Computed values

dissociative electron attachment to gas-phase Ga(O2CH)3 yielding rearranged Ga(O2CH)2⁻ and O2CH by B2GP-PLYP-D3(BJ)//ωB97X-D3(BJ) (remark: not checked against measurements) → Eth (thermochemical, 0 K) 2.15 eV
the gas-phase ion-pair formation e⁻ + CF2Br → CFBr⁺ + F⁻ + e⁻ by B2GP-PLYP-D3(BJ)//ωB97X-D3(BJ) (remark: not checked against measurements) → Eth (thermochemical, 0 K) 10.40 eV
the gas-phase dissociative electron attachment e⁻ + Zr(NCO)4 → Zr(NCO)3 + NCO⁻ by ωB97M-V//ωB97X-D3(BJ) (remark: not checked against measurements) → Eth (thermochemical, 0 K) 1.61 eV
the gas-phase dissociative electron attachment e⁻ + GeCl2(OEt) → GeCl(OEt) + Cl⁻ by ωB97M-V//ωB97X-D3(BJ) (remark: not checked against measurements) → Eth (thermochemical, 0 K) -1.79 eV
the gas-phase dissociative ionization e⁻ + HfCl(NH3) → Hf(NH3) + Cl⁺ + 2 e⁻ by r2SCAN-D4//ωB97X-D3(BJ) (remark: not checked against measurements) → Eth (thermochemical, 0 K) 18.62 eV
gas-phase dissociative electron attachment e⁻ + MgMeCl → MgMe + Cl⁻ by r2SCAN-D4//ωB97X-D3(BJ) (remark: not checked against measurements) → Eth (thermochemical, 0 K) 1.27 eV
the gas-phase dissociative electron attachment e⁻ + HfF4(OH2) → HfF3(OH2) + F⁻ by ωB97M-V//ωB97X-D3(BJ) (remark: not checked against measurements) → Eth (thermochemical, 0 K) 3.66 eV
gas-phase dissociative ionization e⁻ + AlBr3(thf) → AlBr3 + THF⁺ + 2 e⁻, thf: tetrahydrofuran by r2SCAN-D4//ωB97X-D3(BJ) (remark: not checked against measurements) → Eth (thermochemical, 0 K) 10.45 eV
gas-phase dissociative electron attachment e⁻ + TaCl4(NHMe) → TaCl4⁻ + NHMe by B2GP-PLYP-D3(BJ)//ωB97X-D3(BJ) (remark: not checked against measurements; a ground state's spin is unsure) → Eth (thermochemical, 0 K) 1.86 eV
the gas-phase dissociative ionization e⁻ + FeF → Fe⁺ + F + 2 e⁻ by B2GP-PLYP-D3(BJ)//ωB97X-D3(BJ) (remark: not checked against measurements; a ground state's spin is unsure) → Eth (thermochemical, 0 K) 12.39 eV
process ZnHBr(g) + e⁻ → ZnH(g) + Br⁺(g) + 2e⁻ by B2GP-PLYP-D3(BJ)//ωB97X-D3(BJ) (remark: not checked against measurements) → Eth (thermochemical, 0 K) 15.70 eV
the gas-phase dissociative electron attachment e⁻ + InF(NH2) → InF + NH2⁻ by CCSD(T)//ωB97X-D3(BJ) (remark: not checked against measurements) → Eth (thermochemical, 0 K) 0.05 eV
gas-phase ion-pair formation e⁻ + SiCl3(Me-amd) → SiCl2(Me-amd)⁺ + Cl⁻ + e⁻, Me-amd: N,N'-dimethylacetamidinato by r2SCAN-D4//ωB97X-D3(BJ) (remark: not checked against measurements) → Eth (thermochemical, 0 K) 5.90 eV
gas-phase dissociative ionization e⁻ + Al(O)Me → AlMe⁺ + O + 2 e⁻ by r2SCAN-D4//ωB97X-D3(BJ) (remark: not checked against measurements) → Eth (thermochemical, 0 K) 12.98 eV
the gas-phase dissociative ionization e⁻ + InH(NH2)2 → In(NH2)2 + H⁺ + 2 e⁻ by B2GP-PLYP-D3(BJ)//ωB97X-D3(BJ) (remark: not checked against measurements) → Eth (thermochemical, 0 K) 16.51 eV
dissociative electron capture by gaseous FeOBr2 to give FeOBr + Br⁻ by ωB97M-V//ωB97X-D3(BJ) (remark: not checked against measurements; the double hybrid and the other functionals disagree) → Eth (thermochemical, 0 K) -1.70 eV